DFT results

Compound & Symmetry & System & Functional & Remark & Equilibrium interstitial diffusion activation energy Q in the W-rich limit, measured from its lowest-energy site [eV] & Equilibrium interstitial diffusion activation energy Q in the N-rich limit, measured from its lowest-energy site [eV] \\
\hline
WN & Pm-3m & dissolved Mo, rich limits set by the pure elements or spontaneous vacancies, ignoring other compounds & PBEsol on r2SCAN geometries & not checked against measurements; this route is in doubt & 5.72 & 6.81 \\